[r²SCAN+rVV10] Ce(Hf) substitutional point defect at the 180° domain wall with (010) wall plane in FE orthorhombic Pca2_1 Hf0.5Zr0.5O2, tetragonal pattern preserved, polar layers aligned, layered cation ordering alternating along c, charge state 0, defect at (0, 0, 0) in the nonpolar parent cell, one defect per 53 Å² of wall area: shortest bond of Ce (at its best place at the wall) = 2.19 Å, Bader charge of Ce (at its best place at the wall) = 2.42 e, shortest bond of Ce (in its preferred domain) = 2.13 Å, Bader charge of Ce (in its preferred domain) = 2.41 e